Computed values

The (010) surface of ZrP2 (zirconium diphosphide) (space group Pnma) (t_film = 5.2 Å) was studied in DFT (PBE), where its conduction band minimum below the vacuum level equals 3.88 eV.

A nanosheet of As2Se3 (arsenic(III) selenide) (space group C2/m) (1 ML) was studied in hybrid DFT (HSE06), where its conduction band minimum below the vacuum level equals 4.29 eV.

a (11-20)-oriented MgCd2Zn2Te5 surface (space group R3m) (t_film = 8.9 Å) was studied in DFT (PBEsol), where its conduction band minimum below the vacuum level equals 3.63 eV.

Within rev-vdW-DF2, a (110)-oriented chalcopyrite-type zinc tin antimonide surface (t_film = 8.9 Å) is found to have a conduction band minimum below the vacuum level of 4.45 eV.